Fdd2 Ba3P4(110) on F-43m ZnS(100) by r2SCAN+rVV10 with HSE06 band edges → barrier height for holes going from Ba3P4 to ZnS 1.18 eV, barrier height for electrons going from ZnS to Ba3P4 -1.15 eV
tetragonal LaCuOSe(100)/hexagonal BaAgP(11-20) heterostructure by r2SCAN+rVV10 with HSE06 band edges → barrier height for holes going from LaCuOSe to BaAgP -0.96 eV, barrier height for electrons going from BaAgP to LaCuOSe 0.93 eV
R-3 ZnPtF6(01-12) on Pnnm FeAs2(010) by r2SCAN+rVV10 with HSE06 band edges → barrier height for holes going from ZnPtF6 to FeAs2 -2.57 eV, barrier height for electrons going from FeAs2 to ZnPtF6 0.37 eV
chalcopyrite ZnSnSb2(100)/zinc-blende ZnTe(100) heterostructure, fit 2 by r2SCAN+rVV10 (remark: not checked against measurements) → barrier height for holes going from ZnSnSb2 to ZnTe 0.43 eV, barrier height for electrons going from ZnTe to ZnSnSb2 -1.09 eV
hexagonal CaIn2P2(0001)/hexagonal Al5C3N(0001) heterostructure by r2SCAN+rVV10 with HSE06 band edges → barrier height for holes going from CaIn2P2 to Al5C3N 1.67 eV, barrier height for electrons going from Al5C3N to CaIn2P2 0.51 eV
cubic GaP(110)/cubic Si(110) heterostructure, fit 2 by r2SCAN+rVV10 (remark: this method missed its lab check) → barrier height for holes going from GaP to Si -0.43 eV, barrier height for electrons going from Si to GaP 0.60 eV; vs experiment: the interface of Si with GaP: valence band offset 0.8 eV (Si's edge is the higher, (110) face, amorphous or crystalline Si on GaP(110), photoemission), conduction band offset 0.33 eV (in size, (110) face, amorphous or crystalline Si on GaP(110), photoemission)
F-43m ErNiSb(110) on P-3m1 CaMg2N2(0001) by r2SCAN+rVV10 with HSE06 band edges (remark: 4f levels left out) → barrier height for holes going from ErNiSb to CaMg2N2 1.82 eV, barrier height for electrons going from CaMg2N2 to ErNiSb -1.09 eV
orthorhombic Ta3N5(001)/orthorhombic BaAu2P4(111) heterostructure by r2SCAN+rVV10 with HSE06 band edges → barrier height for holes going from Ta3N5 to BaAu2P4 -1.52 eV, barrier height for electrons going from BaAu2P4 to Ta3N5 -0.05 eV